- gas-phase reaction ZnCl(Me-amd) → ZnCl + Me-amd, Me-amd: N,N'-dimethylacetamidinato: CCSD(T)//PBE0-D3(BJ) (remark: not checked against measurements; the program warned about an electronic state) bond dissociation enthalpy at 298 K 404.5 kJ/mol
- amorphous Ga-Zn oxide (Ga:Zn = 5:1), O atom (bonded to 4 Ga; to 3 Ga without the defect; 2.34 Å from the defect) at interstitial H (charge -1; as H on metal; nearest metals Ga at 1.7 Å, Ga at 2.0 Å, Ga at 2.2 Å, Ga at 2.7 Å and Ga at 2.9 Å): HSE06 on r²SCAN geometries (remark: such values missed their lab check; a learned potential made the glass; usually not the lowest form at this charge) oxygen-17 quadrupolar coupling C_Q -3.01 MHz
- gaseous IrMeF, name: fluoro(methyl)iridium: B2GP-PLYP-D3(BJ)//ωB97X-D3(BJ) (remark: not checked against measurements; a ground state's spin is unsure) ionization energy without geometry relaxation 9.19 eV, adiabatic ionization energy (AIE) including structural rearrangement of the cation 8.33 eV, EA_vert 1.73 eV
- adsorbed Ti(C₂H₅)Cl₃ on Al-terminated Al₃Ti(110): rev-vdW-DF2 shortest Ti-Ti bond length at the adsorbate/surface interface 2.74 angstrom, nearest-neighbour Ti_ads–Al_surf distance 2.77 angstrom, nearest-neighbour C_ads–Al_surf distance 2.16 angstrom, nearest-neighbour Cl_ads–Al_surf distance 2.34 angstrom, Ti–C bond distance in the adsorbate 2.39 angstrom, Ti–H bond distance in the adsorbate 2.09 angstrom
- SiH₂Cl₂ on Ni/Si-terminated NiSi(111) with preadsorbed acac (1.9 nm⁻²), 1.54 nm² cell, acac: acetylacetonate: r²SCAN+rVV10//rev-vdW-DF2 (remark: the same calculation in rev-vdW-DF2 missed its lab check on clean surfaces; the clean surface's cell may differ in width; it binds differently on the clean surface) ΔΔE_ads vs. clean surface (positive = weaker binding) -0.23 eV
- zinc-blende AlAs [F-43m], iron interstitial defect (Feᵢ), neutral defect with 2 unpaired electrons, concentration 1 × 10²⁰ cm⁻³: r²SCAN + T-matrix and Boltzmann transport (remark: this method missed its lab check; leaves out scattering by the defect's spin or reorientation) lattice thermal conductivity κL at room temperature for a boundary mean free path of 20 nm 7.83 W m⁻¹ K⁻¹, lattice thermal conductivity κL at room temperature for a boundary mean free path of 100 nm 18.2 W m⁻¹ K⁻¹, lattice thermal conductivity κL at room temperature for a boundary mean free path of 1000 nm 34.6 W m⁻¹ K⁻¹
- non-crystalline Ga-Zn oxide of metal composition Ga:Zn = 1:1, O atom (bonded to 2 Ga and 1 Zn; 3.48 Å from the defect) at an O vacancy (charge +2; the missing O was bonded to 2 Ga and 2 Zn; nearest metals Ga at 1.8 Å, Ga at 2.4 Å, Zn at 2.5 Å, Zn at 2.8 Å and Zn at 2.8 Å): LAK on r²SCAN geometries (remark: such values missed their lab check; a learned potential made the glass; includes a lasting rearrangement of the glass) oxygen-17 quadrupolar coupling C_Q 4.16 MHz
- a-MoO₃ surface (4.1 OH nm⁻²) representing the native oxide of molybdenum, reaction [C2H3O2]* + HfCl4 → Cl* + [C2H3O2]HfCl3* at a full inhibitor layer of acetic acid (bound by AcOH + OH* → C2H3O2* + H2O; 4.1 per nm²), surface cell area 1.46 nm², p = 10 Pa: transition-state theory on optB88-vdW//r²SCAN+rVV10 (remark: not checked against measurements; a lower path may exist; a structure isn't fully relaxed; a surface atom is drawn up, over an unknown barrier; from a constrained structure, not a true saddle; in the adsorbed product the ligand only bridges to the surface; one patch of a glass that a learned potential made; other bonds change too; the reference layer relaxed to a lower form; with estimated vibrations) log10 kr (reverse reaction, kr in s⁻¹) at 250 °C 6.4
- gas-phase dissociation GeMeCl2⁻ → GeCl2⁻ + CH3: ωB97M-V//ωB97X-D3(BJ) (remark: not checked against measurements) dissociation energy at 0 K 2.71 eV
- a-InGaZnO₄, Zn atom (bonded to 3 O; to 4 O without the defect; 2.24 Å from the defect) at an O vacancy (charge 0; the missing O was bonded to 1 In, 1 Ga and 1 Zn; nearest metals In at 1.6 Å, Ga at 1.7 Å, Zn at 2.2 Å, Zn at 3.0 Å and Ga at 3.6 Å): LAK on r²SCAN geometries (remark: such values missed their lab check; a learned potential made the glass) ⁶⁷Zn quadrupolar coupling constant C_Q 48.9 MHz
- SiClF* on Si-terminated TiSi₂(021) (C49 phase, cell with a < c < b): rev-vdW-DF2 (remark: this method missed its lab check) formation energy (gas-phase reference states: HF, SiH₄, HCl, H₂) -2.69 eV
- alpha-Al₂O₃, gallium at the aluminum position (Ga_Al), charge +1, spin 1/2, about C1 symmetry, nucleus: Al with 6 O at 1.84 to 1.96 Å, 1.93 Å from the atom with the most spin: PBEsol on HSE06 geometries (remark: the isotropic part lacks core polarization) isotropic component of the aluminum-27 hyperfine interaction -10.0 MHz, ²⁷Al dipolar hyperfine coupling b (A∥ = a_iso + 2b) 0.55 MHz